{"formula": "GaZn2Sc", "sg": "P4/mmm", "case": "neutral Sc antisite on the Zn site, 32-atom simulation cell", "xc": "r2SCAN meta-GGA", "DOS near EF (about ±0.4 eV) [states/eV per atom]": 0.516}
{"formula": "TiZr3Hf3N7", "sg": "I4mm", "case": "C incorporated on the N sublattice (site 5 of 7), x_C = 14.3%", "xc": "r2SCAN meta-GGA", "DOS near EF (about ±0.4 eV) [states/eV per atom]": 0.321}
{"formula": "Ti4ZrHfN6", "sg": "P3m1", "xc": "HSE12s", "DOS near EF (about ±0.4 eV) [states/eV per atom]": 0.325}
{"formula": "Zr4PN2", "sg": "Cmcm", "xc": "DFT-LDA", "DOS near EF (about ±0.4 eV) [states/eV per atom]": 0.465}
{"formula": "Ni2B", "sg": "I4/mcm", "case": "Cl substituting for B, 1 in 8", "xc": "r2SCAN+SOC", "DOS near EF (about ±0.4 eV) [states/eV per atom]": 0.571}
{"formula": "Mo4VGeSi2", "sg": "I4/mcm", "xc": "r2SCAN meta-GGA", "DOS near EF (about ±0.4 eV) [states/eV per atom]": 0.552}
{"formula": "Pt3PdTi4", "sg": "Fmm2", "xc": "GGA-PBEsol", "DOS near EF (about ±0.4 eV) [states/eV per atom]": 1.044, "mixing energy relative to TiPt and TiPd in the Pmma structure [meV/atom]": -6.767}
{"formula": "Ir3RuO8", "sg": "R-3", "case": "neutral O vacancy defect (next to 2 Ir and 1 Ru), 24-atom simulation cell", "xc": "GGA-PBEsol", "remark": "doubtful: the average over energy may be far from the value at the Fermi level itself, and can even change the other way", "DOS near EF (about ±0.4 eV) [states/eV per atom]": 0.616}
{"formula": "FeMnBr4", "sg": "R-3m", "xc": "DFT-LDA", "DOS near EF (about ±0.4 eV) [states/eV per atom]": 0.593, "DOS spin polarization near EF [%]": -87.08, "maximum spin magnetic moment on a single atom [μB]": 4.340}
{"formula": "CoCaSi", "sg": "P4/nmm", "case": "Mn incorporated on the Co sublattice, site fraction 1/8", "xc": "GGA-PBEsol", "DOS near EF (about ±0.4 eV) [states/eV per atom]": 0.673}
{"formula": "ordered W0.2Mo0.8N", "sg": "P-6m2", "xc": "HSEsol", "DOS near EF (about ±0.4 eV) [states/eV per atom]": 0.468}
{"formula": "Ta2Mo13", "sg": "P-1", "case": "neutral Ta-on-Mo antisite (site 1 of 7), 30-atom cell", "xc": "r2SCAN meta-GGA", "DOS near EF (about ±0.4 eV) [states/eV per atom]": 0.499}
{"formula": "γ-titanium aluminide", "case": "Mg incorporated on the Al sublattice, x_Mg = 6.25%", "xc": "OFR2", "DOS near EF (about ±0.4 eV) [states/eV per atom]": 0.888}
{"formula": "GaPt2Fe", "sg": "I4/mmm", "case": "neutral Ga antisite on the Pt site, 32-atom simulation cell", "xc": "r2SCAN meta-GGA", "DOS near EF (about ±0.4 eV) [states/eV per atom]": 0.496, "DOS spin polarization near EF [%]": -48.95, "total spin magnetic moment of the cell [μB]": 27.16, "maximum spin magnetic moment on a single atom [μB]": 3.234}
{"formula": "L12 Ir3Ti", "sg": "Pm-3m", "case": "Mn incorporated on the Ir sublattice, site fraction 1/24", "xc": "GGA-PBEsol", "DOS near EF (about ±0.4 eV) [states/eV per atom]": 0.730, "DOS spin polarization near EF [%]": -1.25, "total spin magnetic moment of the cell [μB]": 2.461, "maximum spin magnetic moment on a single atom [μB]": 2.685}
{"formula": "Sn2Ru3Sc", "sg": "P-3m1", "case": "neutral Ru vacancy defect (next to 6 Ru, 1 Sc and 7 Sn), 36-atom simulation cell", "xc": "HSEsol", "remark": "doubtful", "DOS near EF (about ±0.4 eV) [states/eV per atom]": 0.227}
{"formula": "ditantalum silicide (Ta2Si)", "sg": "I4/mcm", "case": "Zn incorporated on the Ta sublattice, site fraction 1/16", "xc": "DFT-LDA", "DOS near EF (about ±0.4 eV) [states/eV per atom]": 0.572}
{"formula": "BiAu4Pd3", "sg": "I4/mmm", "xc": "optB88-vdW", "DOS near EF (about ±0.4 eV) [states/eV per atom]": 0.462}
{"formula": "Pd2Co8Fe3", "sg": "C2/m", "xc": "GGA-PBEsol", "DOS near EF (about ±0.4 eV) [states/eV per atom]": 1.034, "DOS spin polarization near EF [%]": -54.48, "maximum spin magnetic moment on a single atom [μB]": 2.766}
{"formula": "Ni2Sr2As2N", "sg": "P-1", "xc": "GGA-PBEsol", "DOS near EF (about ±0.4 eV) [states/eV per atom]": 0.611}
{"formula": "SnPtSm", "sg": "P-62m", "case": "neutral Pt vacancy defect (next to 3 Sm and 6 Sn), 27-atom simulation cell", "xc": "GGA-PBEsol", "DOS near EF (about ±0.4 eV) [states/eV per atom]": 2.979, "DOS spin polarization near EF [%]": 82.70, "total spin magnetic moment of the cell [μB]": 50.81, "maximum spin magnetic moment on a single atom [μB]": 5.539}
{"formula": "PtRuBaO6", "sg": "P312", "case": "neutral O vacancy defect, 27-atom simulation cell", "xc": "r2SCAN meta-GGA", "DOS near EF (about ±0.4 eV) [states/eV per atom]": 0.251, "DOS spin polarization near EF [%]": 69.45, "total spin magnetic moment of the cell [μB]": 6, "maximum spin magnetic moment on a single atom [μB]": 1.451}
{"formula": "Pt2SrB", "sg": "P3212", "case": "Cl incorporated on the B sublattice, site fraction 1/9", "xc": "HSE06 hybrid DFT", "DOS near EF (about ±0.4 eV) [states/eV per atom]": 0.260}
{"formula": "Al3Ir2La", "sg": "P6/mmm", "xc": "GGA-PBEsol", "DOS near EF (about ±0.4 eV) [states/eV per atom]": 0.578}